crystal & system & method & work function [eV] \\
\hline
Sc$_2$Ge$_2$S$_5$ & N at the S position (N$_{\mathrm{S}}$) (next to 6 Ge) in a sheet, 5% N & WC & 6.6 \\